## Sc$_2$Ir$_3$Ga$_5$ (No. 36)
r²SCAN results
average Bader charge of Sc: 1.63 e
average Bader charge of Ir: -1.67 e
average Bader charge of Ga: 0.35 e

## Sr2Cu2AsP (P-6m2)
r²SCAN results
G: 48.2 GPa
Young's modulus: 117 GPa
Poisson's ratio ν: 0.21
crystal density: 5.25 g/cm³
inverse volume compressibility: 66.4 GPa
elastic anisotropy index Aᵁ: 0.24

## SrCuZn11 (C2/m)
r²SCAN results
hyperbolic spectral bandwidth Δ(ħω): 0.00 eV
absorptive part ε$_2$ of the interband dielectric function averaged from 800 to 2500 nm: 54

## Li$_2$GeV$_2$SiO$_{10}$ (No. 6)
r²SCAN results
electron effective mass m*: 6.10 m₀